Calculated properties

DFT-HSE06 gives FePdOCl3 in P2_1/m, No. 11 a largest atomic moment of 3.95 μB and a magnetisation of 0.00 T. r²SCAN+rVV10 predicts that Lu2I2BrCl3 in C2, No. 5 has an energy of formation of -2.1 eV/atom. G0W0 from r²SCAN (with r²SCAN's spin-orbit coupling added) predicts that La2O2Se in P-3m1 has a theoretical least direct gap by G0W0 with spin-orbit coupling of 4.59 eV and a theoretical excess of the least direct gap over the band gap by G0W0 with spin-orbit coupling of 0.73 eV. DFT-r2SCAN gives NaCuCoS2 in P3m1 an energy of formation of -0.7 eV/atom.